Calculated properties

| Crystal | Symmetry | System | Functional | Electronic permittivity, as AMSET was given it |
|---|---|---|---|---|
| As2Te3 | P21/c | temperature: 300, bands: hse06, carriers: holes, doping: 19 | perturbation theory (r²SCAN) | 14.0 |
| monoclinic Te2Se | P2/c | temperature: 300, bands: hse06, carriers: holes, doping: 19 | perturbation theory (r²SCAN) | 11.6 |
| BiRuTe | P21/c | temperature: 600, bands: hse06, carriers: holes, doping: 19 | perturbation theory (r²SCAN) | 25.3 |
| GaAsSe | R-3m | temperature: 600, bands: hse06, carriers: electrons, doping: 19 | perturbation theory (r²SCAN) | 8.5 |
| tetragonal ThAl4C4 | I4/m | temperature: 900, bands: hse06, carriers: electrons, doping: 19 | perturbation theory (r²SCAN) | 11.6 |
| Ba2ZnN2 | I4/mmm | temperature: 600, bands: hse06, carriers: electrons, doping: 19 | perturbation theory (r²SCAN) | 6.4 |
| triclinic YScTe3Se | P-1 | temperature: 600, bands: hse06, carriers: electrons, doping: 19 | perturbation theory (r²SCAN) | 13.0 |
| rhombohedral Cu3TaTe3Se | R3m | temperature: 600, bands: hse06, carriers: electrons, doping: 19 | perturbation theory (r²SCAN) | 8.0 |
| TeSe2 | P2/c | temperature: 300, bands: hse06, carriers: holes, doping: 19 | perturbation theory (r²SCAN) | 8.9 |
| GdFeO3-type BaZrS3 | - | - | perturbation theory (r²SCAN) | 8.3 |
| CuHgZnInTe4 | I-4 | temperature: 900, bands: hse06, carriers: holes, doping: 19 | perturbation theory (r²SCAN) | 11.3 |
| monoclinic Tl2SiTe2Se | P2_1/c | temperature: 600, bands: hse06, carriers: electrons, doping: 19 | perturbation theory (r²SCAN) | 10.6 |